DFT results

alpha-Ge, defect pair of a substitutional gallium atom and a substitutional silicon atom, at the measured lattice, charge -1, atom: Si with 1 Ga at 2.38 Å and 3 Ge at 2.40 Å, part of the defect; PBEsol ΔSCF on r2SCAN geometries (remark: such values missed their lab check; one k-point can split like atoms by about 0.3 eV; the frozen core may make Si's shifts 10 to 20% too large); core-level Si 2p binding-energy shift (relative to Si on Ge's site at charge 0): -0.51 eV
wurtzite AlN [P6_3mc], defect pair of scandium on the aluminum site and silicon on the aluminum site, charge +1, atom: Si with 4 N at 1.75 to 1.78 Å, part of the defect; PBEsol ΔSCF on r2SCAN geometries (remark: such values missed their lab check; the frozen core may make Si's shifts 10 to 20% too large); core-level Si 2p binding-energy shift (relative to Si on Al's site at charge +1): -0.12 eV
HfO2-on-SiO2 dielectric stack on the (001) surface of silicon, Si atom (bonded to 1 O at 1.69 Å and 3 Si at 2.34 to 2.54 Å; 1.3 Å from the defect's centre; 0.5 Å into the Si from the Si/SiO2 interface at the channel's lower face) at an O vacancy (charge 0; 0.2 Å into the Si from the Si/SiO2 interface at the channel's lower face) in a stack; HSE06 ΔSCF (remark: atoms' shifts narrowly missed their lab check; one small model of the interface; the frozen core made Si's shifts 12% too large in test molecules); core-level Si 2p binding-energy shift (relative to the mean line inside the Si without the defect): 1.25 eV
SiO2 on Si0.75Ge0.25(001) strained to Si, Si atom (bonded to 3 Si at 2.33 to 2.34 Å and 1 Ge at 2.39 Å; 2.9 Å from the defect's centre; 7.8 Å into the Si0.75Ge0.25 from the interface) at interstitial H (charge +1; 8.1 Å into the Si0.75Ge0.25 from the interface) in a stack; HSE06 ΔSCF (remark: atoms' shifts narrowly missed their lab check; one small model of the interface; the alloy is an ordered stand-in; the frozen core made Si's shifts 12% too large in test molecules); core-level Si 2p binding-energy shift (relative to the same atom without the defect): 0.35 eV
(001)Si/Si2N2O structure, Si atom (bonded to 4 N at 1.69 to 1.89 Å; 2.8 Å from the defect's centre; 0.9 Å into the amorphous Si2N2O from the interface) at an N vacancy (charge +1; 3.2 Å into the amorphous Si2N2O from the interface) in a stack; PBEsol ΔSCF on HSE06 geometries (remark: atoms' shifts narrowly missed their lab check; one small model of the interface; the frozen core made Si's shifts 12% too large in test molecules); core-level Si 2p binding-energy shift (relative to the same atom without the defect): 0.56 eV; initial-state part of the Si 2p shift (relative to the same atom without the defect): 0.63 eV; final-state (screening) part of the Si 2p shift (relative to the same atom without the defect): -0.07 eV
SiO2 on Si(001) under 1.5% biaxial compression, Si atom (bonded to 1 H at 1.52 Å and 4 O at 1.70 to 1.72 Å; bonded to the added H; 5.4 Å into the amorphous SiO2 from the interface) at interstitial H (charge -1; 5.1 Å into the amorphous SiO2 from the interface) in a stack; r2SCAN ΔSCF on HSE06 geometries (remark: atoms' shifts narrowly missed their lab check; one small model of the interface; the frozen core made Si's shifts 12% too large in test molecules; includes this model's interface dipole); core-level Si 2p binding-energy shift (relative to the mean line inside the Si without the defect): 2.25 eV
TiN(001)/a-SiO2/TiN(001) stack with 1.7 extra O atoms per nm², Si atom (bonded to 3 O at 1.62 to 1.68 Å and 1 Si at 2.46 Å; 1.4 Å from the defect's centre; 3.5 Å into the amorphous SiO2 from the electrode's outer plane) at an O vacancy (3.9 Å into the amorphous SiO2 from the electrode's outer plane) in a stack; r2SCAN ΔSCF (remark: atoms' shifts narrowly missed their lab check; one small model of the interface; the shift's zero is unsure by a few tenths of an eV; the frozen core made Si's shifts 12% too large in test molecules); core-level Si 2p binding-energy shift (relative to the mean line 3 to 5.5 Å from the metal in the amorphous SiO2 without the defect): -1.22 eV
SiO2 on (001)-oriented Si0.5Ge0.5 strained to match the silicon lattice, Si atom (bonded to 1 O at 1.68 Å, 1 Ge at 2.40 Å and 1 Si at 2.41 Å; 1.4 Å from the defect's centre; 0.6 Å into the Si0.5Ge0.5 from the interface) at an O vacancy (charge 0; 0.2 Å into the Si0.5Ge0.5 from the interface) in a stack; HSE06 ΔSCF (remark: atoms' shifts narrowly missed their lab check; one small model of the interface; the alloy is an ordered stand-in; the frozen core made Si's shifts 12% too large in test molecules); core-level Si 2p binding-energy shift (relative to the mean line inside the Si0.5Ge0.5 without the defect): 1.39 eV
4H-SiC [P6_3mc], defect pair of beryllium on the silicon site and fluorine on the carbon site, 4H polytype, charge -1, on the C site with 4 Si at 1.89 Å and the Si site with 4 C at 1.89 to 1.90 Å, atom: Si with 1 F at 1.67 Å and 3 C at 1.83 to 1.86 Å, 1.7 Å from the defect; r2SCAN ΔSCF (remark: such values missed their lab check; the frozen core may make Si's shifts 10 to 20% too large); core-level Si 2p binding-energy shift (relative to the same site in the perfect crystal): 0.64 eV; core-level Si 2p binding-energy shift (relative to the mean over Si's sites in the perfect crystal): 0.63 eV; initial-state part of the Si 2p shift (relative to the same site in the perfect crystal): 0.47 eV; final-state (screening) part of the Si 2p shift (relative to the same site in the perfect crystal): 0.17 eV
(001)Si/Si4O5N2 structure, Si atom (bonded to 1 H at 1.47 Å, 2 O at 1.61 to 1.62 Å and 1 N at 1.72 Å; 1.9 Å from the defect's centre; 4.6 Å into the amorphous Si4O5N2 from the other interface) at an O vacancy (charge +1; spin moment 1 μB; 4.7 Å into the amorphous Si4O5N2 from the interface) in a stack; PBEsol ΔSCF on HSE06 geometries (remark: atoms' shifts narrowly missed their lab check; one small model of the interface; the mean of any spin-split line; atoms move off their sites; a bond of the stack has broken; the frozen core made Si's shifts 12% too large in test molecules; includes this model's interface dipole); core-level Si 2p binding-energy shift (relative to the mean line inside the Si without the defect): 3.09 eV
HfO2/SiO2 on (001) Si0.5Ge0.5 coherently strained to silicon, Si atom (bonded to 1 F at 1.60 Å, 1 O at 1.62 Å, 1 Si at 2.32 Å and 1 Ge at 2.37 Å; bonded to the added F; 0.5 Å into the Si0.5Ge0.5 from the Si0.5Ge0.5/SiO2 interface at the channel's lower face) at a Si dangling bond (backed by one Ge, one O and one Si) with added F (charge 0; 0.2 Å into the amorphous SiO2 from the Si0.5Ge0.5/SiO2 interface at the channel's lower face) in a stack; r2SCAN ΔSCF on HSE06 geometries (remark: atoms' shifts narrowly missed their lab check; one small model of the interface; the alloy is an ordered stand-in; the frozen core made Si's shifts 12% too large in test molecules); core-level Si 2p binding-energy shift (relative to the same atom without the defect): 0.83 eV
monoclinic HfO2(001)/amorphous SiO2 stack, Si atom (bonded to 4 O at 1.57 to 1.88 Å; 1.7 Å from the defect's centre; 3.8 Å into the amorphous SiO2 from the interface) at an O vacancy (charge +2; 4.6 Å into the amorphous SiO2 from the interface) in a stack; HSE06 ΔSCF (remark: atoms' shifts narrowly missed their lab check; one small model of the interface; the frozen core made Si's shifts 12% too large in test molecules; not converged with the cell's size); core-level Si 2p binding-energy shift (relative to the mean line inside the amorphous SiO2 without the defect): 2.27 eV
h-BN [P63/mmc], B on N's site next to Si on B's site, at the measured lattice, charge -1, atom: Si with 2 N at 1.69 Å and 1 B at 1.75 Å, part of the defect; HSE06 ΔSCF on r2SCAN geometries (remark: such values missed their lab check; the frozen core may make Si's shifts 10 to 20% too large); core-level Si 2p binding-energy shift (relative to Si on B's site at charge +1): -4.36 eV
orthorhombic Hf0.5Zr0.5O2(100) on amorphous SiO2, Si atom (bonded to 4 O at 1.59 to 1.63 Å; 7.3 Å from the defect's centre; 0.6 Å into the amorphous SiO2 from the interface) at interstitial H (charge +1; 2.1 Å into the amorphous SiO2 from the interface) in a stack; HSE06 ΔSCF (remark: atoms' shifts narrowly missed their lab check; one small model of the interface; the alloy is an ordered stand-in; the frozen core made Si's shifts 12% too large in test molecules); core-level Si 2p binding-energy shift (relative to the mean line inside the amorphous SiO2 without the defect): -0.53 eV
SiO2/4H-SiC stack with (0001) and (000-1) interfaces, Si atom (bonded to 3 C at 1.84 to 1.85 Å; 2.2 Å from the defect's centre; 1.2 Å into the 4H-SiC from the interface at the Si face (0001) of 4H-SiC) at an O vacancy with added F (charge 0; spin moment 1 μB; 1.0 Å into the amorphous SiO2 from the interface at the Si face (0001) of 4H-SiC) in a stack; HSE06 ΔSCF (remark: atoms' shifts narrowly missed their lab check; one small model of the interface; the mean of any spin-split line; the frozen core made Si's shifts 12% too large in test molecules); core-level Si 2p binding-energy shift (relative to the mean line inside the 4H-SiC without the defect): -0.09 eV
amorphous ZrO2 film on amorphous SiO2, Si atom (bonded to 3 O at 1.66 to 1.70 Å and 1 Zr at 2.88 Å; 1.4 Å from the defect's centre; 0.9 Å into the amorphous SiO2 from the interface) at an O vacancy (charge 0; 0.3 Å into the amorphous ZrO2 from the interface) in a stack; HSE06 ΔSCF (remark: atoms' shifts narrowly missed their lab check; one small model of the interface; the frozen core made Si's shifts 12% too large in test molecules); core-level Si 2p binding-energy shift (relative to the mean line inside the amorphous SiO2 without the defect): -1.79 eV
(001)Si/HfO2 structure, Si atom (bonded to 2 O at 1.61 to 1.76 Å and 2 Si at 2.33 to 2.35 Å; 2.4 Å from the defect's centre; 0.5 Å into the Si from the interface) at an O vacancy with added H (charge +3; 0.5 Å into the amorphous HfO2 from the interface) in a stack; r2SCAN ΔSCF on HSE06 geometries (remark: atoms' shifts narrowly missed their lab check; one small model of the interface; includes a wider rearrangement of the stack; atoms move off their sites; the passivant doesn't stay bonded at the defect; the frozen core made Si's shifts 12% too large in test molecules); core-level Si 2p binding-energy shift (relative to the mean line inside the Si without the defect): 2.09 eV
(001)Si/Si3N4 structure, Si atom (bonded to 4 Si at 2.36 to 2.51 Å; 4.2 Å from the defect's centre; 8.1 Å into the Si from the other interface) at interstitial H (charge -1; 8.1 Å into the Si from the interface) in a stack; r2SCAN ΔSCF on HSE06 geometries (remark: atoms' shifts narrowly missed their lab check; one small model of the interface; the frozen core made Si's shifts 12% too large in test molecules); core-level Si 2p binding-energy shift (relative to the same atom without the defect): -0.69 eV
HfO2/SiO2 on Si0.75Ge0.25(001) strained to Si, Si atom (bonded to 1 H at 1.47 Å, 2 Si at 2.31 to 2.33 Å and 1 Ge at 2.39 Å; bonded to the added H; 1.5 Å into the Si0.75Ge0.25 from the Si0.75Ge0.25/SiO2 interface at the channel's upper face) at a Si vacancy with added 4 H (charge 0; 3.0 Å into the Si0.75Ge0.25 from the Si0.75Ge0.25/SiO2 interface at the channel's upper face) in a stack; PBEsol ΔSCF on HSE06 geometries (remark: atoms' shifts narrowly missed their lab check; one small model of the interface; the alloy is an ordered stand-in; the frozen core made Si's shifts 12% too large in test molecules); core-level Si 2p binding-energy shift (relative to the same atom without the defect): -0.05 eV; initial-state part of the Si 2p shift (relative to the same atom without the defect): -0.26 eV; final-state (screening) part of the Si 2p shift (relative to the same atom without the defect): 0.21 eV
hexagonal La2O3, defect pair of aluminum on the lanthanum site and silicon on the lanthanum site, charge -1, atom: Si with 3 O at 1.72 to 1.79 Å, part of the defect; HSE06 ΔSCF on r2SCAN geometries (remark: such values missed their lab check; the frozen core may make Si's shifts 10 to 20% too large); core-level Si 2p binding-energy shift (relative to Si on La's site at charge +1): -1.57 eV
cubic Y2O3 [Ia-3], F on O's site next to Si on Y's site, charge +2, on the Y site with 6 O at 2.25 to 2.33 Å, atom: Si with 4 O at 1.68 to 1.69 Å, part of the defect; PBEsol ΔSCF on r2SCAN geometries (remark: such values missed their lab check; the frozen core may make Si's shifts 10 to 20% too large); core-level Si 2p binding-energy shift (relative to Si on Y's site at charge +1): 0.22 eV
SiO2 on Si3N4, Si atom (bonded to 4 O at 1.66 to 1.79 Å and 1 N at 1.71 Å; bonded to the added O; 0.2 Å into the amorphous SiO2 from the interface) at interstitial O (charge -2; 0.8 Å into the amorphous SiO2 from the interface) in a stack; HSE06 ΔSCF (remark: atoms' shifts narrowly missed their lab check; one small model of the interface; atoms move off their sites; the frozen core made Si's shifts 12% too large in test molecules; includes this model's interface dipole); core-level Si 2p binding-energy shift (relative to the mean line inside the amorphous Si3N4 without the defect): -1.40 eV
Si3N4 on the polar faces of GaN, Si atom (bonded to 4 N at 1.70 to 1.87 Å; 3.1 Å from the defect's centre; 2.3 Å into the amorphous Si3N4 from the interface at the Ga face (0001) of GaN) at an N dangling bond (backed by two Si) (charge +1; 3.6 Å into the amorphous Si3N4 from the interface at the Ga face (0001) of GaN) in a stack; r2SCAN ΔSCF on HSE06 geometries (remark: atoms' shifts narrowly missed their lab check; one small model of the interface; the frozen core made Si's shifts 12% too large in test molecules); core-level Si 2p binding-energy shift (relative to the same atom without the defect): 0.38 eV
ordered Hf0.5Zr0.5O2 [Pc], defect pair of scandium on the hafnium site and silicon on the hafnium site, polar orthorhombic phase, Hf and Zr in alternate (001) planes, charge -1, atom: Si with 4 O at 1.65 to 1.69 Å, part of the defect; PBEsol ΔSCF on r2SCAN geometries (remark: such values missed their lab check; the frozen core may make Si's shifts 10 to 20% too large); core-level Si 2p binding-energy shift (relative to Si on Hf's site at charge 0): -0.25 eV
amorphous Al2O3 on amorphous SiO2, Si atom (bonded to 3 O at 1.62 to 1.63 Å and 1 Si at 2.44 Å; 1.2 Å from the defect's centre; 5.6 Å into the amorphous SiO2 from the interface) at an O vacancy (charge 0; 4.8 Å into the amorphous SiO2 from the interface) in a stack; PBEsol ΔSCF on HSE06 geometries (remark: atoms' shifts narrowly missed their lab check; one small model of the interface; the frozen core made Si's shifts 12% too large in test molecules); core-level Si 2p binding-energy shift (relative to the same atom without the defect): -0.51 eV; initial-state part of the Si 2p shift (relative to the same atom without the defect): -0.04 eV; final-state (screening) part of the Si 2p shift (relative to the same atom without the defect): -0.47 eV
monoclinic ZrO2 [P21/c], Si on Zr's site next to Ta on Zr's site, charge -1, atom: Si with 3 O at 1.74 to 1.79 Å, part of the defect; PBEsol ΔSCF on r2SCAN geometries (remark: such values missed their lab check; the frozen core may make Si's shifts 10 to 20% too large); core-level Si 2p binding-energy shift (relative to Si on Zr's site at charge 0): -2.72 eV
diamond cubic Si [Fd-3m], Pt on Si's site next to Se on Si's site, charge +2, atom: Si with 3 Si at 2.33 to 2.35 Å and 1 Se at 2.46 Å, 2.5 Å from the defect; HSE06 ΔSCF on r2SCAN geometries (remark: such values missed their lab check; one k-point can split like atoms by about 0.3 eV; the frozen core may make Si's shifts 10 to 20% too large); core-level Si 2p binding-energy shift (relative to the perfect crystal): 1.38 eV
Si3N4 on the polar faces of Al0.25Ga0.75N, Si atom (bonded to 4 N at 1.64 to 1.81 Å; 1.6 Å from the defect's centre; 4.3 Å into the amorphous Si3N4 from the interface at the N face (000-1) of Al0.25Ga0.75N) at an N dangling bond (backed by two Si) (charge -1; 3.5 Å into the amorphous Si3N4 from the interface at the N face (000-1) of Al0.25Ga0.75N) in a stack; PBEsol ΔSCF on HSE06 geometries (remark: atoms' shifts narrowly missed their lab check; one small model of the interface; the frozen core made Si's shifts 12% too large in test molecules); core-level Si 2p binding-energy shift (relative to the same atom without the defect): -1.19 eV; initial-state part of the Si 2p shift (relative to the same atom without the defect): -1.17 eV; final-state (screening) part of the Si 2p shift (relative to the same atom without the defect): -0.02 eV
pseudomorphic Si0.5Ge0.5 on Si(001), Si atom (bonded to 2 Si at 2.36 Å and 1 Ge at 2.48 Å; 2.1 Å from the defect's centre; 6.0 Å into the Si0.5Ge0.5 from the interface) at a Ge vacancy (charge -2; 4.9 Å into the Si0.5Ge0.5 from the interface) in a stack; HSE06 ΔSCF (remark: atoms' shifts narrowly missed their lab check; one small model of the interface; the frozen core made Si's shifts 12% too large in test molecules); core-level Si 2p binding-energy shift (relative to the same atom without the defect): -0.83 eV
Hf0.5Zr0.5O2/SiO2 on Si(001), Si atom (bonded to 4 O at 1.59 to 1.77 Å; 2.9 Å from the defect's centre; 1.5 Å into the amorphous SiO2 from the Si/SiO2 interface at the channel's lower face) at an O vacancy (charge +2; 2.3 Å into the amorphous SiO2 from the SiO2/Hf0.5Zr0.5O2 interface nearest the channel's lower face) in a stack; HSE06 ΔSCF (remark: atoms' shifts narrowly missed their lab check; one small model of the interface; includes a wider rearrangement of the stack; atoms move off their sites; the frozen core made Si's shifts 12% too large in test molecules); core-level Si 2p binding-energy shift (relative to the same atom without the defect): 0.63 eV
amorphous SiO2 film between (111)-oriented platinum electrodes, Si atom (bonded to 2 O at 1.62 to 1.63 Å and 2 Pt at 2.29 to 2.33 Å; 2.1 Å into the amorphous SiO2 from the electrode's outer plane) in a stack; r2SCAN ΔSCF (remark: atoms' shifts narrowly missed their lab check; one small model of the interface; the stack has a lower, rebuilt form; the shift's zero is unsure by a few tenths of an eV; the frozen core made Si's shifts 12% too large in test molecules); core-level Si 2p binding-energy shift (relative to the mean line 3 to 5.5 Å from the metal in the amorphous SiO2): -1.70 eV
β-Ga2O3, defect pair of magnesium on the gallium site and silicon on the gallium site, charge 0, on the Ga site with 6 O at 1.94 to 2.07 Å and the Ga site with 4 O at 1.84 to 1.87 Å, atom: Si with 4 O at 1.63 to 1.67 Å, part of the defect; PBEsol ΔSCF on r2SCAN geometries (remark: such values missed their lab check; the frozen core may make Si's shifts 10 to 20% too large); core-level Si 2p binding-energy shift (relative to Si on Ga's site at charge +1): -0.38 eV